Computed values

| Crystal | Symmetry | Case | Theory | Remark | Result |
|---|---|---|---|---|---|
| Co2Ge3O8 | C2/m | (110) surface, 14.7 Å film | r2SCAN | - | net magnetic moment μ 0.46 μB/atom |
| cubic F₃Sn | Fm3̄m, #225 | - | PBEsol | - | computed energy gap 2.72 eV |
| orthorhombic Al₄Cu₂IrNi | Cmm2, #35 | neutral Ir antisite on the Ni site, 32-atom supercell | MS-PBEl | - | DOS within ~0.4 eV of E_F 0.240 states/eV per atom |
| anti-post-perovskite NPV₃ | - | (110) face, 8.8 Å thick film | HISS | doubtful: it includes the strain energy of another functional's geometry | γ_surf 2.31 J m-2 |
| tetragonal AgMnZn | P4/nmm, #129 | (110) face, 5.9 Å thick film | PET-OMat-S (machine-learned potential) | - | γ_surf 1.33 J m-2 |
| triclinic CuFe₃Ni₂Pd | P1, #1 | - | r2SCAN | - | average distance between Fe and its 12 nearest neighbours 2.573 Å |
| VSnPtS6 | Cm | - | rVV10 | - | mean spacing of neighbouring layers 5.442 Å |
| orthorhombic Ga₃In₂P₃S₃ | Pmm2, #25 | - | HSE06 | - | computed energy gap 2.22 eV |
| AlCoNiAg | Pmmm | - | HSE06 | doubtful: it relaxed to a cell whose proportions differ from the given one's by over 8% | computed energy gap 0.00 eV |
| tetragonal Ga₂Se₂Te | I4₁md, #109 | substitutional Hg impurity at the Ga site, 1 of 16 replaced | HSE06 | - | computed max. energy gap near E_F 2.097 eV; total spin magnetic moment of the cell 1 μB; largest on-site spin moment 0.293 μB |
| trigonal As₂K₂PbSn | P3m1, #156 | (112̄0) face, 8.4 Å thick film | r2SCAN | - | ionization potential (IP) 3.37 eV |
| monoclinic BiTe₂ | C2/m, #12 | 2D slab, 3-layer slab | HISS | - | conduction band minimum below the vacuum level 3.88 eV |
| ZrTa2Al4 | I4/mmm | neutral Al-on-Zr antisite, 28-atom cell | LDA | - | DOS within ~0.4 eV of E_F 0.459 states/eV per atom |
| monoclinic Cu₄Pd | C2/m, #12 | neutral B interstitial, Pd-rich limit, 30-atom supercell | HSE06 | doubtful: it includes the strain energy of another functional's geometry | defect formation enthalpy ΔH_f 1.66 eV |
| rhombohedral CoFe₂Ni₂ | R3̄m, #166 | - | EAM (force field) | - | average volume per atom 11.2 Å³/atom |
| tetragonal Ba₂Bi₂Sn | P4/mbm, #127 | (100) face, 16.8 Å thick film | r2SCAN | - | WF 3.00 eV |